First-principles data

formula	system	theory	effective coordination number of Hf	mean bond length of Hf [Å]	effective coordination number of Zr	mean bond length of Zr [Å]	effective coordination number of O	mean bond length of O [Å]
polar orthorhombic (Pca21) Hf0.5Zr0.5O2	(011) film at +2% biaxial strain, one quasi-random Hf16Zr16O64 cell	r²SCAN+rVV10	6.6	2.142	6.6	2.154	3.4	2.148